DFT results

When Ti2Nb2C3N (Cmmm, #65) is calculated with HSE06 hybrid DFT, the formation enthalpy is -1.04 eV atom⁻¹. When In2Sb2S3Se3 (R3m) is calculated with r2SCAN meta-GGA, the hole effective mass mh* harmonically averaged over directions is 0.848 m₀. When silver silicide (AgSi) (Immm, #71) is calculated with HSEsol (remark: without LO-TO splitting), the highest Γ-point phonon frequency is 414 1/cm. When BaZrO3 (I4/mcm) (-3% biaxial strain in the (001) plane) is calculated with r2SCAN-L, the E_strain is 27.19 meV atom⁻¹ and the mean in-plane stress σ∥ (positive = tensile) is -9.549 GPa. When barium strontium vanadium oxide (Ba2SrV2O8) (R-3m, #166) is calculated with revPBE0 (remark: doubtful: the cell and its end members may not have kept one structure), the ΔH_mix relative to Ba3V2O8 (R-3m) and Sr3V2O8 (R-3m) is 12.19 meV atom⁻¹. When the Hf-V-Mo compound Hf2VMo2 (R-3m, #166) ([11-20] axis strained uniaxially by +1.2%) is calculated with HSE06 hybrid DFT, the lowest zone-centre optic mode frequency (negative when imaginary) is 114.8 1/cm. When zirconium titanium vanadium nitride (Zr4TiVN6) (P3m1, #156) is calculated with r2SCAN meta-GGA, the volume per atom is 11.1 Å³/atom. When Ga6BAs7 (R3m, #160) is calculated with HSE06 hybrid DFT, the volume per atom is 21.6 Å³/atom. We ran N12 on the Pd-In-Sn compound Pd2InSn (P4/mmm, #123) and found that its calculated energy band gap is 0.00 eV. We ran PET-MAD-S 1.6 (machine-learned potential) on GaAl2P2As (I-4m2, #119) and found that its isotropic shear modulus μ (Hill approximation) is 45.22 GPa, its Hill Young's modulus EH is 112.8 GPa, its elastic constant C11 is 143.7 GPa, its elastic constant C12 is 24.93 GPa, its elastic constant C13 is 54.19 GPa and its elastic constant C33 is 114.8 GPa. We ran r2SCAN meta-GGA on tantalum oxide (Ta6O) (C2/m, #12) (+2.4% biaxial strain parallel to (001), zero out-of-plane strain) (remark: without LO-TO splitting) and found that its highest Γ-point phonon frequency is 598 1/cm. When indium gold iodide (InAuI2) (C2/m, #12) is calculated with GGA-PBEsol, the lowest zone-centre optic mode frequency (negative when imaginary) is 26.97 1/cm. We ran HSE06 hybrid DFT on LaGaOSeS (P2_1/m, #11) and found that its formation enthalpy is -2.00 eV atom⁻¹. We ran LAK on indium aluminum antimonide (In4AlSb5) (R3m, #160) and found that its calculated energy band gap is 0.56 eV. We ran GGA-PBEsol on rubidium scandium telluride (RbScTe2) (R-3m, #166) and found that its electron effective mass m* is 0.56 m₀. When indium gallium aluminum arsenide (In2GaAl2As5) (I-4m2, #119) is calculated with GGA-PBEsol, the formation enthalpy is -0.30 eV atom⁻¹. When In3Ga3P4Sb2 (P3m1, #156) (+4.5% shear, axes [11-20] and [1-100]) is calculated with r2SCAN meta-GGA, the calculated energy band gap is 0.00 eV. We ran LAK on HfZrSbN (P-6m2, #187) and found that its volume per atom is 17.6 Å³/atom. When c-Zr3N4 (+1% biaxial strain parallel to (001)) is calculated with HSE06 hybrid DFT, the density ρ is 7.061 g/cm³, the mean nearest-neighbour (NN) spacing is 2.199 angstrom, the shortest N–neighbor distance in the first coordination shell is 2.195 angstrom, the maximum first-shell N–neighbour separation r_max is 2.679 angstrom and the strain perpendicular to the (001) plane is -0.605 %. Experiment gives unstrained Zr3N4 (cubic (c-Zr3N4), I-43d) a density of 7.15 g/cm³. When Al3P2As (Imm2, #44) is calculated with DFT-LDA, the longitudinal wave velocity of the polycrystalline aggregate is 7.079 km/s, the transverse elastic wave velocity in the polycrystal is 3.945 km/s and the Debye temperature derived from elastic moduli is 474.9 K. When gold lead arsenide (AuPbAs) (R3m, #160) is calculated with PET-MAD-S 1.6+D3(BJ) (machine-learned potential), the elastic constant C44 is 4.45 GPa and the Poisson's ratio (Voigt–Reuss–Hill average) is 0.360. When Tl2PdCl3Br (Amm2) (-1.6% uniaxial strain along [001]) is calculated with DSH+SOC, the calculated lowest direct bandgap is 3.893 eV. We ran HSE06 hybrid DFT on SrHfV2O8 (P-3m1) and found that its volume per atom is 15.6 Å³/atom. When LaTaAsO (P4/nmm, #129) (lattice parameters set to LaTaPO values) is calculated with MACE-MPA-0 (machine-learned potential) (remark: without LO-TO splitting), the highest Γ-point phonon frequency is 464 1/cm.